{"formula": "gas-phase dissociation hfac⁺ (rearranged) → CF3C(O)CHCO + CF3⁺", "case": "parent molecule: the neutral radical of the hexafluoroacetylacetonato ligand", "xc": "ωB97M-V//ωB97X-D3(BJ)", "remark": "not checked against measurements; the ion is at best metastable", "dissociation energy D_0 [eV]": -0.07}